First-principles data

We ran r²SCAN on the In_Hf–F_O pair in monoclinic HfO2 (charge 0, on the O site with 3 Hf at 2.04 to 2.14 Å) (remark: such values missed their lab check) and found that its mean initial-state O 1s binding energy shift of 2 atoms at 2.1 Å from the defect centre, relative to the pristine crystal is -0.03 eV, its O 1s binding energy shift relative to defect-free bulk in the initial-state approximation (single atom 2.2 Å from the defect centre) is -0.18 eV, its O 1s binding energy shift relative to defect-free bulk in the initial-state approximation (single atom 2.4 Å from the defect centre) is -0.07 eV, its O 1s binding energy shift relative to defect-free bulk in the initial-state approximation (single atom 3.1 Å from the defect centre) is 0.05 eV, its initial-state O 1s core-level binding-energy shift relative to the perfect crystal (single atom 3.2 Å from the defect center, lower value of the 2 inequivalent sites at that distance) is -0.27 eV and its initial-state chemical shift of the oxygen 1s binding energy, referenced to the perfect lattice, for the atom with the higher value of 2 distinct kinds lying 3.2 Å from the centre of the defect is 0.03 eV.
When tetrakis(tert-butoxo)hafnium adsorbed on a full inhibitor layer of acetic acid (bound by AcOH → C2H3O2* + ½ H2; 7.4 per nm²), less one molecule per cell, on clean W(110) surface (1.48 nm² cell) is calculated with optB88-vdW//r2SCAN+rVV10 (remark: not checked against measurements), the molecular adsorption energy (negative if bound) is -0.89 eV.
When an O vacancy with added 2 F near the interface of amorphous Al2O3 on amorphous In3GaZn2O8 (0.4 Å into the amorphous In3GaZn2O8 from interface 1) is calculated with HSE (remark: one site in one model; shallow levels aren't counted), the Fermi-level-independent charge state in the band gap of amorphous In3GaZn2O8 is 0.00 e.
When an O atom (bonded to 2 In and 1 Ga; 2.60 Å from the defect) at interstitial H (charge +1; as a hydroxyl; nearest metals Ga at 2.5 Å, In at 2.7 Å, Zn at 3.0 Å, In at 3.2 Å and Ga at 3.6 Å) in melt-quenched amorphous InGaZnO4 (quench rate 270 K/ps) is calculated with r²SCAN (remark: such values missed their lab check; a learned potential made the glass), the ¹⁷O quadrupole coupling constant (C_Q) is 5.21 MHz and the asymmetry parameter η of the electric field gradient tensor is 0.41.
When Heusler Ni2NbSn (r2SCAN structure) is calculated with LAK + Boltzmann transport with a constant relaxation time (remark: the same calculation in r2SCAN missed its lab check on Hall coefficients for a constant mean free path; the lattice has imaginary phonons at 295 K in one or more functionals), the 295 K ordinary Hall coeff. (low field, − for electrons, + for holes) is -2.77 ×10⁻¹⁰ m³/C.
We ran ωB97M(2)//PBE0-D3(BJ) on the gas-phase reaction SiH3Cl + H2O → SiH3(OH) + HCl and found that its ΔH_rxn at 298 K is 4.3 kJ/mol.
When the SiHBr⁻ + O dissociation channel of electron attachment to an isolated Si(O)HBr molecule is calculated with PBE0-D3(BJ)//ωB97X-D3(BJ) (remark: not checked against measurements), the thermochemical threshold at 0 K is 4.46 eV.
We ran LAK on r2SCAN geometries on an O atom (neighbours In at 2.05 Å (which has 4 O), Zn at 2.10 Å (4 O), Zn at 2.11 Å (4 O), In at 2.19 Å (5 O); 2.87 Å from the defect) at an O vacancy (charge +1; the missing O was bonded to 4 In; nearest metals In at 2.1 Å, In at 2.3 Å, In at 2.4 Å, In at 2.4 Å and Zn at 3.3 Å) in amorphous oxide of In and Zn in the atomic ratio 1:1 (remark: not checked against measurements; a learned potential made the glass; it may ionize in a larger cell; this form is never the stable one in HSE06) and found that its isotropic ¹⁷O hyperfine constant a_iso is -35.3 MHz, its principal ¹⁷O HFCC (smallest in magnitude) is -29.1 MHz, its ¹⁷O hyperfine coupling A_yy (intermediate-magnitude principal value) is -29.3 MHz and its ¹⁷O HFC tensor principal value of greatest magnitude is -47.6 MHz.
We ran LC-ωPBE-D3(BJ)/SMD//B3LYP-D4 on Si-N bond breaking by aqueous NH4⁺/HF2⁻ etchant in the Si nitride model cluster Si(NH2)3-N(SiH3)2 (3 further explicit waters, etchant at 1 mol/L, its parts already together, an alternative to the lowest path found, associative path) (remark: this method missed its lab check; ωB97M-V's Si-N barriers are far below those from measured etch rates) and found that its Δ‡G at 25 °C (greatest increase from the reactants or any preceding local minimum) is 120.4 kJ/mol.
We ran r2SCAN+rVV10 on free-standing monolayer 1H-MoSe2 with a vacancy of one Mo and three of its Se neighbours (cut from the upper face) (in a periodic sheet of 77 atoms) and found that its highest filled level relative to the vacuum (upper face) is -5.38 eV and its lowest empty level relative to the vacuum (upper face) is -4.50 eV.
We ran RPBE ΔSCF on r2SCAN+rVV10 geometries on an O atom (bonded to H and C, and to Ir of the surface) of intact adsorbed MeOH on clean Ir(111) surface (coverage 0.98 per nm²) and found that its O 1s XPS peak position on a Fermi-referenced binding-energy scale calibrated with one measured line is 532.93 eV.
When wurtzite-type GaN with scandium substituted on 4.17% of the cation sites (stress-free, one quasi-random Ga46Sc2N48 cell, lowest unconstrained path found for polarization reversal in 48 formula units) is calculated with HSE06 on r2SCAN+rVV10 geometries, the calculated band gap E_g (at the transition state) is 3.15 eV.